Computed values

| Formula | Space group | Functional | Result | measured |
|---|---|---|---|---|
| ordered Mg0.75Zn0.25O | Pm-3m | DFT (r2SCAN) | density 4.46 g/cm³; energy above competing phases 22 meV/atom; cohesive energy 4.86 eV/atom | - |
| CrFeSn4 | I422 | DFT (r2SCAN) | density 8.01 g/cm³; energy above competing phases 130 meV/atom; cohesive energy 3.40 eV/atom; states at Fermi level 0.47 per eV per atom | - |
| AlAs4Li | F222 | r²SCAN+rVV10 | density 4.21 g/cm³; energy above competing phases 45 meV/atom; cohesive energy 3.28 eV/atom | - |
| AgCr8Ir4Mg2Pd9 | P4/mmm | DFT (r2SCAN) | density 10.98 g/cm³; energy above competing phases -3 meV/atom; cohesive energy 4.44 eV/atom; states at Fermi level 0.46 per eV per atom | - |
| La3Ni4 | R-3 | DFT (r2SCAN) | density 7.58 g/cm³; energy above competing phases 56 meV/atom; cohesive energy 4.56 eV/atom; states at Fermi level 0.66 per eV per atom | - |
| RhSiTi | Pnma | DFT (r2SCAN) | density 6.91 g/cm³; energy above competing phases -87 meV/atom; cohesive energy 5.96 eV/atom; states at Fermi level 0.84 per eV per atom | - |
| AgBrFH | Cmc21 | r²SCAN+rVV10 | density 5.01 g/cm³; energy above competing phases 48 meV/atom; cohesive energy 2.98 eV/atom | - |
| Ge3O24P6SnSr2 | P-1 | r²SCANh | density 4.06 g/cm³; energy above competing phases 12 meV/atom | - |
| Fe5Ge7Na4O24 | P1 | r²SCAN+U | density 4.45 g/cm³; energy above competing phases 25 meV/atom | - |
| Os3S8 | R-3 | DFT (r2SCAN) | density 7.47 g/cm³; cohesive energy 4.71 eV/atom; states at Fermi level 0.473 per eV per atom | - |
| AlGeO5Y | Pbam | DFT (r2SCAN) | density 5.27 g/cm³; energy above competing phases -19 meV/atom; cohesive energy 6.24 eV/atom | - |
| Be4HfO6 | I-42m | DFT (r2SCAN) | density 5.89 g/cm³; energy above competing phases 207 meV/atom; cohesive energy 6.51 eV/atom | - |
| Na2O13Si6 | C2/c | DFT (r2SCAN) | density 2.34 g/cm³; energy above competing phases 8 meV/atom; cohesive energy 6.08 eV/atom | - |
| CaO8P2Th | P21 | DFT (r2SCAN) | density 5.28 g/cm³; energy above competing phases 17 meV/atom; cohesive energy 6.33 eV/atom | density 5.26 g/cm³ (brabantite, calculated from X-ray cell, unheated) |
| Ge3Rh5 | R-3m | DFT (r2SCAN) | density 10.04 g/cm³; energy above competing phases 17 meV/atom; cohesive energy 5.34 eV/atom; states at Fermi level 0.40 per eV per atom | Ge3Rh5 (orthorhombic, Pbam): density 11 g/cm³ (X-ray) |
| I2K2SrTe | Ibam | r²SCAN+rVV10 | density 3.72 g/cm³; energy above competing phases 43 meV/atom; cohesive energy 3.29 eV/atom | - |
| Sc4Hf9S24 | C2/m | r²SCAN+rVV10 | density 5.08 g/cm³; energy above competing phases 28 meV/atom; cohesive energy 5.97 eV/atom | - |
| F2MgO2Ra2 | I4/mmm | DFT (r2SCAN) | density 7.49 g/cm³; energy above competing phases 38 meV/atom; cohesive energy 5.00 eV/atom | - |
| BaBi4CsO18Rb5Zr4 | P3m1 | DFT (r2SCAN) | density 6.12 g/cm³; energy above competing phases 49 meV/atom; cohesive energy 5.09 eV/atom | - |
| SSeV | R3m | DFT (r2SCAN) | density 4.57 g/cm³; energy above competing phases 64 meV/atom; cohesive energy 4.30 eV/atom; states at Fermi level 0.36 per eV per atom | - |
| Cs2Cu6P5 | I4/mmm | DFT (r2SCAN) | density 5.10 g/cm³; energy above competing phases 93 meV/atom; cohesive energy 3.42 eV/atom; states at Fermi level 0.53 per eV per atom | - |
| LuInF6 | P21/m | DFT (r2SCAN) | density 7.23 g/cm³; energy above competing phases 12 meV/atom; cohesive energy 5.09 eV/atom | - |
| Cu6GaGe | P4/mmm | DFT (r2SCAN) | density 8.88 g/cm³; energy above competing phases 25 meV/atom; states at Fermi level 0.25 per eV per atom | - |
| GeS2Zn | P-3m1 | r²SCAN+rVV10 | density 4.05 g/cm³; energy above competing phases 128 meV/atom; cohesive energy 3.48 eV/atom | - |
| CsTe4Y | I4/mcm | r²SCAN+rVV10 | density 5.48 g/cm³; energy above competing phases -11 meV/atom; cohesive energy 3.64 eV/atom | - |
| Mg4InGa7Te16 | P-4 | DFT (r2SCAN) | density 4.96 g/cm³; energy above competing phases 19 meV/atom; cohesive energy 2.92 eV/atom | - |
| Ag18Ba3Cs2 | R-3m | r²SCAN+rVV10 | density 7.48 g/cm³; energy above competing phases 39 meV/atom; cohesive energy 2.91 eV/atom; states at Fermi level 0.40 per eV per atom | - |
| AcPdTl | P-62m | DFT (r2SCAN) | density 11.21 g/cm³; energy above competing phases -30 meV/atom; cohesive energy 3.95 eV/atom; states at Fermi level 0.79 per eV per atom | - |
| Pb15PtS32 | I4 | hybrid DFT (HSE06) | density 6.22 g/cm³; energy above competing phases 70 meV/atom | - |
| BNi4P7 | R3 | DFT (LDA) | density 5.15 g/cm³; energy above competing phases 224 meV/atom; states at Fermi level 0.13 per eV per atom | - |
| AuCrO6Pt2 | C2/m | r²SCAN+U | density 8.28 g/cm³; energy above competing phases 113 meV/atom | - |
| CdLi2SnTe4 | I-42m | r²SCAN+rVV10 | density 4.86 g/cm³; energy above competing phases 4 meV/atom; cohesive energy 2.90 eV/atom | - |